First-principles data

According to harmonic transition-state theory on rev-vdW-DF2, the reaction Ir(EtCp)(chd)* + H* → Ir(chd)* + EtCpH* on Ir(100) (EtCpH: 1-ethylcyclopentadiene, chd: 1,3-cyclohexadiene) (remark: this method missed its lab check on barriers; an adsorbed state has a lower form, perhaps behind a barrier; only an estimate, as no saddle converged) has a log10 of the forward rate constant in s⁻¹ (200 °C, per site at unit coverages) of 11.3, a log10 of the forward rate constant in s⁻¹ (300 °C, per site at unit coverages) of 11.4 and a log10 of the forward rate constant in s⁻¹ (400 °C, per site at unit coverages) of 11.4.
According to harmonic transition-state theory on r2SCAN+rVV10//rev-vdW-DF2, the reaction CH3CH2OH* → CH2CH2OH* + H* on Ru(0001) precovered with 1.3 dmbd per nm² (1.59 nm² cell, dmbd: 2,3-dimethylbutadiene) (remark: the same calculation in rev-vdW-DF2 missed its lab check on clean surfaces' barriers) has a log10 of the forward rate constant in s⁻¹ (200 °C) of 6.4, a log10 of the forward rate constant in s⁻¹ (300 °C) of 7.4, a log10 of the forward rate constant in s⁻¹ (400 °C) of 8.1 and a log10 of the backward rate constant in s⁻¹ (300 °C, per site at unit coverages) of 5.9.
According to harmonic transition-state theory on RPBE//rev-vdW-DF2, the reaction HCOOH* → CHOH* + O* on Mo(110) precovered with 2.7 CH2CHCH2 per nm² (1.12 nm² cell) has a log10 of the forward rate constant in s⁻¹ (200 °C) of 9.2, a log10 of the forward rate constant in s⁻¹ (300 °C) of 9.9 and a log10 of the forward rate constant in s⁻¹ (400 °C) of 10.4.
At the harmonic transition-state theory on RPBE//rev-vdW-DF2 level, Rh(CH2CHCH2)(CO)2* → Rh(CO)2* + CH2CHCH2* on Rh(211) precovered with 7.5 O atoms/nm² (1.07 nm² cell) (remark: the layer rearranges into a higher form than its reference, and a lower one may exist; may be too fast, as any rise to the separated fragments isn't counted) shows a log10 of the forward rate constant in s⁻¹ (200 °C) of 13.0, a log10 of the forward rate constant in s⁻¹ (300 °C) of 13.1, a log10 of the forward rate constant in s⁻¹ (400 °C) of 13.1 and a log10 of the reaction probability per collision from the gas (300 °C, if the layer doesn't block it) of -5.3.